1. β-silicon carbide, point defect Ta_C, charge state +1, off-center Ta, free-carrier scattering neglected, defect concentration 1×10²⁰ cm⁻³: HSE06 (partly with r2SCAN force constants) + T-matrix and Boltzmann transport (remark: the same calculation in r2SCAN missed its lab check on dopants that give free carriers; the defect's scattering is probably a little low; may not be converged in the phonon mesh; from a small supercell, whose images affect the defect strongly) lattice thermal conductivity (T = 300 K, boundary mean free path Λ_b = 20 nm) 25.8 W/(m K), lattice thermal conductivity (T = 300 K, boundary mean free path Λ_b = 100 nm) 47.7 W/(m K), lattice thermal conductivity (T = 300 K, boundary mean free path Λ_b = 1000 nm) 66.5 W/(m K)